optB88-vdW predicts that CaPd₂GeSi in P4/nmm has a D(E) averaged from about 0.4 eV below to about 0.4 eV above EF of 0.480 states/eV per atom.

PBEsol predicts that Co substituting for Ni in CaNiN in P42/mmc (1 in 8) has a D(E) averaged from about 0.4 eV below to about 0.4 eV above EF of 0.480 states/eV per atom, a DOS spin polarization near EF of -1.24 % and a highest spin magnetic moment among all atomic sites of 0.510 μ_B.

HSE12s gives zinc substituting for copper (Zn_{Cu}) in CaMg₂Cu₂ in I4/mmm (substitution level 1/10) a D(E) averaged from about 0.4 eV below to about 0.4 eV above EF of 0.403 states/eV per atom.

r2SCAN predicts that TiIrGe in P-6m2 has a D(E) averaged from about 0.4 eV below to about 0.4 eV above EF of 0.613 states/eV per atom.

BEEF-vdW gives antimony substituting for germanium (Sb_{Ge}) in Sc₂GeTe in P6₃/mmc (substitution level 1/8) a D(E) averaged from about 0.4 eV below to about 0.4 eV above EF of 0.313 states/eV per atom.

r2SCAN predicts that neutral antisite hafnium on the iron sublattice (Hf_{Fe}) (14-fold site) in Hf₃TaFe₄ in P4/mmm (supercell of 32 atoms) (remark: doubtful) has a D(E) averaged from about 0.4 eV below to about 0.4 eV above EF of 0.615 states/eV per atom, a DOS spin polarization near EF of 17.12 %, a total spin magnetic moment of the cell of 7.235 μ_B and a highest spin magnetic moment among all atomic sites of 1.692 μ_B.

HSE06 predicts that tin substituting for indium (Sn_{In}) in MnAu₅In in P4/mmm (substitution level 1/4) has a D(E) averaged from about 0.4 eV below to about 0.4 eV above EF of 0.295 states/eV per atom, a DOS spin polarization near EF of -10.07 %, a total spin magnetic moment of the cell of 19.22 μ_B and a highest spin magnetic moment among all atomic sites of 4.623 μ_B.

r2SCAN gives tin substituting for bismuth (Sn_{Bi}) in YAuBi₂ in P4/mmm (substitution level 1/16) a D(E) averaged from about 0.4 eV below to about 0.4 eV above EF of 0.450 states/eV per atom.

PBEsol gives gold substituting for copper (Au_{Cu}) in Pt₇Cu₂ in P-31m (substitution level 1/6) a D(E) averaged from about 0.4 eV below to about 0.4 eV above EF of 1.117 states/eV per atom.

HSE06 predicts that a neutral missing titanium atom (v_{Ti}) (next to 3 N and 1 O) in Ti₈N₄O in P-4m2 (supercell of 26 atoms) (remark: doubtful: the average over energy may be far from the value at the Fermi level itself, and can even change the other way) has a D(E) averaged from about 0.4 eV below to about 0.4 eV above EF of 0.390 states/eV per atom.

HSE06 predicts that Nb₂Sn₃ in Cmce has a D(E) averaged from about 0.4 eV below to about 0.4 eV above EF of 0.442 states/eV per atom.

PBEsol gives a neutral missing copper atom (v_{Cu}) in Cu₂In₃ in P-3m1 (supercell of 30 atoms) a D(E) averaged from about 0.4 eV below to about 0.4 eV above EF of 0.354 states/eV per atom.